Simulation summary

PBEsol on r²SCAN+rVV10 geometries gives the Pt(111)/wz-AlN(0001)/Pt(111) heterostructure under short-circuit conditions (8 cation planes thick, fcc Pt strained to fit the film, abrupt single-domain model, with 1 N added for each outermost cation at its top interface, polarized toward the top interface) (remark: not checked against measurements; an electrode reconstructed; an electrode reconstructed in the reference capacitor; includes any change in the interface's reconstruction) a ΔE vs. the stoichiometric interface (ref. N₂, 0 K, uncorrected) of 0.97 eV per N added.